compound & case & method & remark & result \\
\hline
OH-terminated amorphous SiO$_2$ (4.1 OH nm⁻²) & reaction O-[C4H12NSi]* + HfCp2Me2 → O-Hf(C5H5)2Me* + [C4H12NSi]Me (HfCp2Me2 = bis(cyclopentadienyl)dimethylhafnium) at a full inhibitor layer of bis(dimethylamino)dimethylsilane (bound by SiMe2(NMe2)2 + H* → SiC4H12N* + C2H7N; 2.1 per nm²), less one molecule per cell,, lateral cell area: 1.45 nm² & rev-vdW-DF2//r²SCAN+rVV10 & not checked against measurements; a higher saddle may lie on the way; from a constrained structure, not a true saddle; one patch of a glass that a learned potential made; the reference layer relaxed to a lower form; the slab has a lower form & TS energy relative to separated reactants 2.22 eV; energy barrier with respect to the adsorbed state 2.95 eV \\
InGaZnO$_4$ in the amorphous phase & O atom (bonded to 3 Ga at 1.87 to 1.93 Å), non-defective cell, melt-quench realization 3 & LAK on r²SCAN geometries & such values missed their lab check; a learned potential made the glass & ¹⁷O quadrupole coupling constant (C_Q) 4.86 MHz \\
gaseous NF2Cl & name: chlorodifluoroamine & ωB97M-V without VV10//ωB97X-D3(BJ) & - & μ 0.81 D; orientationally averaged static electronic polarizability 4.65 Å³ \\
t-zirconia & substitutional aluminum on the zirconium site & DFT (r2SCAN) & this charge state isn't settled & Bader charge of the Al atom in charge state +3 2.59 e; Bader charge of the Al atom in charge state +2 2.59 e; Bader charge of the Al atom in charge state +1 2.59 e; Bader charge of the Al atom in charge state -1 2.58 e \\